We ran PBEsol+D3(BJ) on the (11-20) surface of Al2BP2As (P3m1) (3.7 Å film) and found that its VBM depth below vacuum is 5.47 eV. We ran GGA-PBEsol on the (010) surface of Pb3Sn2S2Te3 (Cm) (8.7 Å film) and found that its VBM depth below vacuum is 4.57 eV.